Calculated properties

formula & functional & remark & result \\
\hline
amorphous Ge$_{0.1}$Sb$_{0.28}$Te$_{0.37}$S$_{0.25}$ & r2SCAN & a learned potential made the glass & static dielectric constant 29.8 \\
amorphous As40Ge11Te49 & r2SCAN with HSE06's shift & a learned potential made the glass; this method failed a lab check: Tauc gap, between like materials & computed Tauc gap 0.792 eV \\
amorphous Ge23Si6Se71 & r2SCAN+rVV10 & a learned potential made the glass & density 3.984 g cm⁻³; tensile modulus 13.1 GPa; average coordination number Z 2.58; average nearest-neighbor bond length 2.361 Å; formation energy -0.211 eV per atom \\
amorphous Si$_{0.58}$La$_{0.37}$Ti$_{0.05}$O$_{1.815}$ & a learned potential & - & density 3.964 g cm⁻³; atomic number density 67.82 atoms/nm³; coordination number averaged over all cations 5.242 \\
amorphous Co$_{0.85}$Hf$_{0.15}$ & r2SCAN & a learned potential made the glass & density 10.35 g cm⁻³; average coordination number Z 12.5; average nearest-neighbor bond length 2.597 Å; formation energy -0.0297 eV per atom \\
amorphous Ta80Pb20 oxide & r2SCAN & a learned potential made the glass & static dielectric constant 21.1 \\
amorphous Al78Sr22 oxide & r2SCAN+rVV10 & a learned potential made the glass & density 3.407 g cm⁻³; tensile modulus 105 GPa; average number of nearest neighbors per cation 4.87; average nearest-neighbor bond length 2.045 Å; formation energy -3.25 eV per atom \\
amorphous In$_{0.12}$As$_{0.38}$Te$_{0.5}$ & r2SCAN with HSE06's shift & a learned potential made the glass & refractive index at a wavelength of 1550 nm 4.170 \\
amorphous Ga$_{0.13}$Ge$_{0.18}$Te$_{0.166}$Se$_{0.524}$ & a learned potential & - & density 4.553 g cm⁻³; atomic number density 32.38 atoms/nm³; MCN 2.735 \\
amorphous Ge38Si20Te23.1Se18.9 & r2SCAN+D3 & a learned potential made the glass & formation energy 0.0135 eV per atom \\
amorphous In40Ga33Zn27 oxide & r2SCAN+rVV10 & a learned potential made the glass & density 6.002 g cm⁻³; tensile modulus 105 GPa; average number of nearest neighbors per cation 4.89; average nearest-neighbor bond length 2.035 Å; formation energy -1.80 eV per atom \\
amorphous lanthanum aluminum oxynitride (Al/(La+Al) = 0.49, N/(N+O) = 0.13) & r2SCAN & a learned potential made the glass & static dielectric constant 19.1 \\